{"formula": "tetragonal Na3CaTc4O12", "sg": "P-42m, no. 111", "case": "double counting: following, kelvin: 600", "xc": "PBEsol+DMFT at 600 K, paramagnetic", "DMFT bandgap Eg in the PM phase [eV]": 0.0, "m*/m_band (DMFT)": 1.7, "Sommerfeld coefficient γ per formula unit from DMFT [mJ/(mol K²)]": 38.5, "largest long-time local moment (z component, paramagnetic DMFT) [μB]": 0.7, "max. local √⟨m_z²⟩ (DMFT) [μB]": 1.89}
{"formula": "Rb3Lu2InO6", "sg": "C2/m", "xc": "HSE", "V/N [Å³ per atom]": 16.1}
{"formula": "orthorhombic silica", "sg": "C222_1, no. 20", "measured": "density = 2.26 g/cm³ (α-tridymite, natural mineral); SiO2 (α-quartz, P3121): cohesive energy = 6.41 eV per atom", "xc": "r²SCAN", "theoretical density [g cm⁻³]": 2.23, "energy relative to competing phases [meV per atom]": 9, "cohesive energy per atom [eV per atom]": 6.46}
{"formula": "cubic HfMn", "sg": "Pm-3m, no. 221", "xc": "r²SCAN", "formation enthalpy [eV per atom]": 0.00}